DFT results

Formula; Symmetry; System; Method; Remark; Ionisation energy [eV]
CsKAgSb; Ama2; (110) surface, 10.2 Å film; DFT (r2SCAN); -; 2.06
Bi3SbS6; -; (110) film, about 8 Å thick (on the ordered crystal's own axes), with O for the outermost S; hybrid DFT (HSE06); -; 5.34
Cs2AgCuO4; No. 38; (010) facet, 10.4 Å film; r2SCAN+rVV10; -; 3.70
ordered GaTe0.5S0.5; No. 186; two-dimensional crystal, 4 layers; rSCAN; doubtful; 3.85
Al2O3; No. 14; (001) facet, 10.1 Å film; r2SCAN+D3(BJ)-ATM; -; 7.78
InCdBr3; No. 62; (001) facet, 15.1 Å film; DFT (PBEsol); -; 5.55
HfS2Cl2; -; substitutional tellurium on the chlorine site in a sheet, 1 in 12; DFT (LDA); -; 5.99
Sn2S3; -; neutral Sn vacancy (6-fold site) in a sheet, 30-atom cell; PBEsol+D3(BJ); doubtful; 5.64